{"compound": "CdZnBe2Se4", "space_group": "Pc, #7", "method": "PBEsol", "mean electronic relative permittivity": 6.801, "long-wavelength refractive index (mean over directions)": 2.608}
{"compound": "RaLi2GeSe4", "space_group": "I-42m, #121", "method": "r²SCAN+D3(BJ)-ATM", "static dielectric constant": 9.0}
{"compound": "HfSi2GeO8", "space_group": "Cmm2", "system": "at 1.5 GPa", "method": "r2SCAN", "remark": "without LO-TO splitting", "highest zone-center phonon [cm⁻¹]": 916}
{"compound": "CdGeP2", "space_group": "I-42d, #122", "system": "at the lattice parameters of CdGeAs2", "method": "HSE06", "calculated smallest direct gap [eV]": 0.860, "measured": "unstrained CdGeP2 (I-42d): band gap 1.8 eV (0 K)"}
{"compound": "Tl2NaKI4", "space_group": "P2/m, #10", "system": "+1.5% [100] uniaxial strain", "method": "r2SCAN", "volume [Å³ per atom]": 41.9}
{"compound": "Ga3Ca2Sr", "space_group": "P4/mmm, #123", "method": "r2SCAN", "Drude plasma energy (mean over directions) [eV]": 5.932, "Drude plasma energy (in the basal plane) [eV]": 6.129, "Drude plasma energy (along c) [eV]": 5.518, "resistivity times mean free path, ρλ (mean over directions) [10⁻¹⁶ Ω m²]": 12.17, "resistivity times mean free path, ρλ (in the basal plane) [10⁻¹⁶ Ω m²]": 11.75, "resistivity times mean free path, ρλ (along c) [10⁻¹⁶ Ω m²]": 13.09}
{"compound": "NiPdBaSi", "space_group": "R3m, #160", "method": "r2SCAN", "phonon-limited resistivity at 300 K [μΩ cm]": 18.8}
{"compound": "SnMn2YSi", "space_group": "Cmcm, #63", "method": "SevenNet-l3i5 (machine-learned potential)", "volume [Å³ per atom]": 17.9}
{"compound": "InPdMg4", "space_group": "I422, #97", "method": "PBEsol", "density of states within about 0.2 eV of the Fermi level [states/eV per atom]": 0.331}
{"compound": "Au4NaCs3", "space_group": "Pm-3m, #221", "method": "r2SCAN", "electron effective mass [electron masses]": 0.33}
{"compound": "InSbO3", "space_group": "R3m", "method": "PBEsol", "lowest optical phonon at the zone centre (negative if imaginary) [cm⁻¹]": 122.2, "mean electronic relative permittivity": 4.493, "long-wavelength refractive index (mean over directions)": 2.120, "birefringence (extraordinary less ordinary index)": -0.079}
{"compound": "BaCa3SbTe2Cl", "space_group": "Immm", "method": "HISS+SOC", "calculated band gap [eV]": 1.50}
{"compound": "BiMg4SbAs2O12", "space_group": "Amm2, #38", "method": "r²SCAN+D4", "mean electronic relative permittivity": 3.399, "long-wavelength refractive index (mean over directions)": 1.844}
{"compound": "Hg4Zn4Se7S", "space_group": "P1", "method": "MACE-MPA-0 (machine-learned potential)", "bulk modulus [GPa]": 48}
{"compound": "InCs3Cl6", "space_group": "R-3, #148", "method": "PBEsol", "calculated band gap [eV]": 3.79}
{"compound": "V2O5", "space_group": "P-1, #2", "system": "external pressure of 12 GPa", "method": "r2SCAN", "lattice constant a [Å]": 3.856, "lattice constant b [Å]": 6.005, "lattice constant c [Å]": 7.002, "density [g/cm³]": 3.894, "mean distance to the nearest neighbour [Å]": 1.678, "shortest distance from O to its first shell of neighbours [Å]": 1.583, "measured": "V2O5 (Pmmn) at ambient pressure: density 3.35 g/cm³ (298 K)"}